According to r2SCAN, an O atom (bonded to 1 In, 1 Ga and 1 Zn; to 2 In, 1 Ga and 1 Zn without the defect; 1.90 Å from the defect) at an O vacancy (charge 0; the missing O was bonded to 1 In, 1 Ga and 2 Zn; nearest metals Zn at 2.1 Å, Ga at 2.2 Å, In at 2.3 Å, Zn at 2.4 Å and Zn at 3.0 Å) in low-density amorphous InGaZnO4 (4.75 g/cm³) (remark: such values missed their lab check; a learned potential made the glass) has a ¹⁷O quadrupole coupling C_Q (eQV_zz/h) of 5.01 MHz and a quadrupolar asymmetry parameter ηQ of 0.42.